Formula  Symmetry  Theory  Result
tetragonal BaSiAs2  I-42d  r²SCAN + SOC  valence-band spin splitting Δ_v 11 meV; valence-band spin-splitting constant 0.23 eV Å; spin-orbit-induced spin splitting in the conduction band 0.00 meV
defect chalcopyrite Ga2CdS4  -  r2SCAN meta-GGA  C11 63.7 GPa; C12 28.7 GPa; C13 37.0 GPa; C33 60.0 GPa; C44 35.1 GPa; C66 30.3 GPa
orthorhombic Sm-Rh-Sn compound SmRh2Sn4  Pnma  r2SCAN meta-GGA  resistivity–mean free path product along the worst axis 104 ×10⁻¹⁶ Ω m²
trigonal sodium barium chromium fluoride NaBaCrF6  P312  r²SCAN+U  onset of opposite-spin states below the top of the valence band 2.31 eV; spin splitting between the conduction band edges 0.89 eV